Simulation summary

r2SCAN+rVV10 gives the head-to-tail 90° domain wall on (101) in polar orthorhombic (Pca21) HfO2 (a twin that exchanges a and c, by the operation (c,b,a)) (remark: not checked against measurements) a domain wall energy density of 445.6 mJ/m², an E<sub>b</sub> for whole-wall migration by one step, oxygen staying within its cation tetrahedron of 204.8 mJ/m², a field needed for barrier-free propagation of the wall as a whole at T = 0 K (oxygen stays in the same cation tetrahedron) of 17 MV/cm, a cross-wall polarization change (O staying in its cation tetrahedron) of 75.0 μC/cm2 and a normal expansion at the domain wall, δ<sub>⊥</sub> of -2 pm.
r2SCAN+rVV10 predicts that O3 adsorbed on Ge(100)-(2×1), with one Cl on each dimer atom (coverage 0.78 per nm², intact) (remark: distant slab atoms move, so it may depend on the cell's size; at best metastable, as a reacted form is lower in r2SCAN+rVV10; a bond of the surface opens) has a length of the shortest adsorbate-to-surface O-Ge bond of 1.85 Å and a largest change in O–O bond distance upon adsorption of 0.208 Å.
r2SCAN+rVV10 predicts that polar orthorhombic (Pca21) HfO2 with Ce on 12.5% of the cation sites, with the dopants filling adjacent cation planes in turn, normal to the polar phase's c axis (stress-free, Hf28Ce4O64 cell, single domain, axis 1 the long one and 3 along the polarization as counted from fluorite) (remark: not checked against measurements) has an elastic stiffness coefficient c11 (Voigt notation) of 375 GPa, an elastic stiffness coefficient c22 (Voigt notation) of 402 GPa, an elastic stiffness coefficient c33 (Voigt notation) of 388 GPa, an elastic stiffness coefficient c23 (Voigt notation) of 138 GPa, an elastic stiffness coefficient c13 (Voigt notation) of 119 GPa and an elastic stiffness coefficient c12 (Voigt notation) of 155 GPa.
RPBE//rev-vdW-DF2 predicts that OSiO(a) → SiO(a) + O(a) on the Al-terminated (100) face of RuAl (remark: not checked against measurements) has a ΔE<sub>r</sub> (each adsorbed species calculated separately) of 0.91 eV.